Calculated properties

formula  symmetry  system  lab value  functional  remark  result
rhombohedral Co₃Sn₄  R3̄m  -  -  SevenNet-l3i5 (machine-learned potential)  -  shear modulus (Hill average) 19.87 GPa; Young's modulus (Hill average) 55.88 GPa; elastic constant C11 136.9 GPa; elastic constant C12 97.44 GPa; elastic constant C13 80.76 GPa; elastic constant C33 112.8 GPa
In2Al3P4Sb  Imm2  -  -  PET-OMat-S (machine-learned potential)  -  shear modulus (Hill average) 35.57 GPa; Young's modulus (Hill average) 90.01 GPa; Poisson's ratio (Hill average) 0.265; Vickers hardness (empirical estimate) 5.371 GPa; longitudinal speed of sound in a polycrystal 5.451 km/s; transverse speed of sound in a polycrystal 3.082 km/s
tetragonal Hf₄Mn  I4/m  on the lattice of Ta4Mn  -  MACE-MPA-0 (machine-learned potential)  -  shear modulus (Hill average) 35.15 GPa; Young's modulus (Hill average) 99.56 GPa; elastic constant C11 260.0 GPa; elastic constant C12 162.2 GPa; elastic constant C13 166.5 GPa; elastic constant C33 278.3 GPa
cubic Ni₄CuSe₈  F4̄3m  -  -  PET-OMat-S (machine-learned potential)  -  shear modulus (Hill average) 21.63 GPa; Young's modulus (Hill average) 57.77 GPa; elastic constant C11 79.97 GPa; elastic constant C12 47.77 GPa; elastic constant C44 26.36 GPa; Poisson's ratio (Hill average) 0.335
orthorhombic Ag₃Pt₃NiSn  Amm2  -  -  SevenNet-l3i5 (machine-learned potential)  -  shear modulus (Hill average) 36.67 GPa; Young's modulus (Hill average) 102.0 GPa; Poisson's ratio (Hill average) 0.390; longitudinal speed of sound in a polycrystal 3.878 km/s; transverse speed of sound in a polycrystal 1.646 km/s; elastic Debye temperature 216.9 K
orthorhombic CdTe (cadmium telluride)  Pnma  -  CdTe (F-43m): shear modulus 14 GPa (polycrystal, 298 K), Young's modulus 38.4 GPa; CdTe (zincblende, F-43m): Poisson's ratio 0.41, longitudinal speed of sound 3.4 km/s (300 K), transverse speed of sound 1.7 km/s (300 K)  r2SCAN+D3(BJ)  -  shear modulus (Hill average) 10.01 GPa; Young's modulus (Hill average) 25.38 GPa; Poisson's ratio (Hill average) 0.268; longitudinal speed of sound in a polycrystal 2.302 km/s; transverse speed of sound in a polycrystal 1.296 km/s
Hf2ZrV3N6  P-62m  -  -  PET-OMat-S (machine-learned potential)  -  shear modulus (Hill average) 192.2 GPa; Young's modulus (Hill average) 469.4 GPa; elastic constant C11 535.6 GPa; elastic constant C12 124.3 GPa; elastic constant C13 132.3 GPa; elastic constant C33 690.4 GPa
monoclinic Sn₂Ge₅Se₃Te₄  Cm  -  -  SevenNet-l3i5 (machine-learned potential)  -  shear modulus (Hill average) 11.50 GPa; Young's modulus (Hill average) 30.68 GPa; Poisson's ratio (Hill average) 0.334; longitudinal speed of sound in a polycrystal 2.864 km/s; transverse speed of sound in a polycrystal 1.431 km/s; elastic Debye temperature 156.6 K
rhombohedral Ba₂Pd₆SiAs  R3̄m  -  -  PET-OMat-S (machine-learned potential)  -  shear modulus (Hill average) 23.00 GPa; Young's modulus (Hill average) 63.16 GPa; elastic constant C11 126.8 GPa; elastic constant C12 69.04 GPa; elastic constant C13 62.86 GPa; elastic constant C33 108.5 GPa
monoclinic Ta₅Ag  C2/m  -  -  EAM (force field)  doubtful: it relaxed to a cell whose proportions differ from the given one's by over 8%  shear modulus (Hill average) 61.55 GPa; Young's modulus (Hill average) 164.2 GPa; Poisson's ratio (Hill average) 0.334; longitudinal speed of sound in a polycrystal 3.997 km/s; transverse speed of sound in a polycrystal 1.997 km/s; elastic Debye temperature 253.8 K
orthorhombic ZrIrSi  Pnma  -  -  PET-MAD-S 1.6 (machine-learned potential)  -  shear modulus (Hill average) 88.11 GPa; Young's modulus (Hill average) 225.1 GPa; Poisson's ratio (Hill average) 0.277; longitudinal speed of sound in a polycrystal 5.164 km/s; transverse speed of sound in a polycrystal 2.866 km/s; elastic Debye temperature 376.6 K
tetragonal Ti₃Fe₂Pd  P4/mmm  -  -  MACE-MPA-0 (machine-learned potential)  -  shear modulus (Hill average) 48.14 GPa; Young's modulus (Hill average) 130.2 GPa; elastic constant C11 225.0 GPa; elastic constant C12 101.5 GPa; elastic constant C13 129.9 GPa; elastic constant C33 157.8 GPa
CaCrRh2  P4/mmm  -  -  PET-OMat-S (machine-learned potential)  -  shear modulus (Hill average) 43.72 GPa; Young's modulus (Hill average) 116.3 GPa; elastic constant C11 166.3 GPa; elastic constant C12 90.35 GPa; elastic constant C13 88.61 GPa; elastic constant C33 163.1 GPa
tetragonal Sc₂AuIn  P4/mmm  -  -  GGA-PBEsol  doubtful  shear modulus (Hill average) 30.41 GPa; Poisson's ratio (Hill average) 0.347; longitudinal speed of sound in a polycrystal 3.987 km/s; transverse speed of sound in a polycrystal 1.927 km/s; elastic Debye temperature 236.2 K
monoclinic Ta₄Pd₃Au  Pm  -  -  MACE-MPA-0 (machine-learned potential)  -  shear modulus (Hill average) 26.46 GPa; Young's modulus (Hill average) 75.76 GPa; Poisson's ratio (Hill average) 0.431; longitudinal speed of sound in a polycrystal 3.801 km/s; transverse speed of sound in a polycrystal 1.319 km/s; elastic Debye temperature 173.9 K
orthorhombic HfGe₇N₈O₄  Imm2  -  -  MACE-MPA-0 (machine-learned potential)  -  shear modulus (Hill average) 40.92 GPa; Young's modulus (Hill average) 112.8 GPa; Poisson's ratio (Hill average) 0.378; longitudinal speed of sound in a polycrystal 6.334 km/s; transverse speed of sound in a polycrystal 2.809 km/s; elastic Debye temperature 393.3 K
orthorhombic W₄Pd  Fmmm  -  -  MACE-MPA-0 (machine-learned potential)  -  shear modulus (Hill average) 72.67 GPa; Young's modulus (Hill average) 202.1 GPa; Poisson's ratio (Hill average) 0.391; longitudinal speed of sound in a polycrystal 4.775 km/s; transverse speed of sound in a polycrystal 2.023 km/s; elastic Debye temperature 271.7 K
tetragonal HgMn₆S₇  I4̄m2  -  -  MACE-MPA-0 (machine-learned potential)  -  shear modulus (Hill average) 9.51 GPa; Young's modulus (Hill average) 26.15 GPa; elastic constant C11 53.79 GPa; elastic constant C12 21.54 GPa; elastic constant C13 31.32 GPa; elastic constant C33 37.97 GPa
PbMg2O3  Immm  -  -  MACE-MPA-0 (machine-learned potential)  -  shear modulus (Hill average) 53.77 GPa; Young's modulus (Hill average) 139.2 GPa; Poisson's ratio (Hill average) 0.294; longitudinal speed of sound in a polycrystal 5.319 km/s; transverse speed of sound in a polycrystal 2.873 km/s; elastic Debye temperature 407.0 K
tetragonal MgTlAlTe₄  I4̄  -  -  LDA  -  shear modulus (Hill average) 15.54 GPa; Young's modulus (Hill average) 40.34 GPa; elastic constant C11 45.83 GPa; elastic constant C12 29.74 GPa; elastic constant C13 25.73 GPa; elastic constant C33 46.06 GPa
rhombohedral perovskite BiAlO₃  -  -  -  r²SCAN  -  shear modulus (Hill average) 77.61 GPa; Young's modulus (Hill average) 196.4 GPa; elastic constant C11 318.3 GPa; elastic constant C12 115.8 GPa; elastic constant C13 41.99 GPa; elastic constant C33 247.7 GPa
orthorhombic WCrNi₆  Pmm2  -  -  PET-OMat-S (machine-learned potential)  -  shear modulus (Hill average) 95.66 GPa; Young's modulus (Hill average) 249.3 GPa; highest zone-centre vibration of the computed cell 302.7 cm⁻¹; Poisson's ratio (Hill average) 0.303; longitudinal speed of sound in a polycrystal 5.629 km/s; transverse speed of sound in a polycrystal 2.993 km/s
trigonal SrCoInO₆  P3̄1c  -  -  PET-OMat-S (machine-learned potential)  -  shear modulus (Hill average) 30.25 GPa; Young's modulus (Hill average) 79.86 GPa; elastic constant C11 134.0 GPa; elastic constant C12 77.67 GPa; elastic constant C13 46.58 GPa; elastic constant C33 86.83 GPa
tetragonal Nb₄CrMoB₄  P4/m  on the lattice of Nb4CrCuB4  -  MACE-MPA-0 (machine-learned potential)  -  shear modulus (Hill average) 181.7 GPa; Young's modulus (Hill average) 467.7 GPa; elastic constant C11 580.5 GPa; elastic constant C12 242.5 GPa; elastic constant C13 269.6 GPa; elastic constant C33 571.2 GPa
rhombohedral CdSnO₃ (cadmium metastannate)  R32  -  -  PBEsol+D3(BJ)  -  shear modulus (Hill average) 50.94 GPa; Young's modulus (Hill average) 137.7 GPa; elastic constant C11 253.3 GPa; elastic constant C12 157.8 GPa; elastic constant C13 103.0 GPa
hexagonal Nd₃Pt₂In₃  P6̄2m  -  -  SevenNet-0 (machine-learned potential)  -  shear modulus (Hill average) 17.73 GPa; Young's modulus (Hill average) 49.07 GPa; elastic constant C11 100.8 GPa; elastic constant C12 70.51 GPa; elastic constant C13 56.32 GPa; elastic constant C33 78.61 GPa
trigonal NaCu₂LaSb₂  P3̄m1  -  -  PET-OMAD-S (machine-learned potential)  -  shear modulus (Hill average) 27.22 GPa; Young's modulus (Hill average) 66.16 GPa; elastic constant C11 124.4 GPa; elastic constant C12 41.34 GPa; elastic constant C13 19.44 GPa; elastic constant C33 30.15 GPa
monoclinic Ag₇Cu  C2/m  -  -  EAM (force field)  -  shear modulus (Hill average) 30.85 GPa; Young's modulus (Hill average) 84.62 GPa; energy relative to the P4/mmm structure 5.85 meV/atom; Poisson's ratio (Hill average) 0.371; longitudinal speed of sound in a polycrystal 3.822 km/s; transverse speed of sound in a polycrystal 1.730 km/s
tetragonal VAu₆Zn  P4/mmm  -  -  MACE-MPA-0 (machine-learned potential)  -  shear modulus (Hill average) 24.37 GPa; Young's modulus (Hill average) 68.43 GPa; highest zone-centre vibration of the computed cell 146.6 cm⁻¹; Poisson's ratio (Hill average) 0.404; longitudinal speed of sound in a polycrystal 3.119 km/s; transverse speed of sound in a polycrystal 1.250 km/s
rhombohedral Zn₇Se₆Te  R3m  -  -  Stillinger-Weber (force field)  -  shear modulus (Hill average) 30.64 GPa; Young's modulus (Hill average) 80.52 GPa; elastic constant C11 131.7 GPa; elastic constant C12 58.74 GPa; elastic constant C13 44.16 GPa; elastic constant C33 101.6 GPa
tetragonal YFeZn₅  P4/mmm  -  -  MACE-MPA-0 (machine-learned potential)  not the ground state  shear modulus (Hill average) 30.75 GPa; Young's modulus (Hill average) 79.94 GPa; highest zone-centre vibration of the computed cell 219.4 cm⁻¹; Poisson's ratio (Hill average) 0.300; longitudinal speed of sound in a polycrystal 4.173 km/s; transverse speed of sound in a polycrystal 2.232 km/s
rhombohedral PdAg₂Zn₂  R3̄m  -  -  PET-OMat-S (machine-learned potential)  -  shear modulus (Hill average) 27.90 GPa; Young's modulus (Hill average) 76.66 GPa; elastic constant C11 167.1 GPa; elastic constant C12 90.67 GPa; elastic constant C13 73.16 GPa; elastic constant C33 121.9 GPa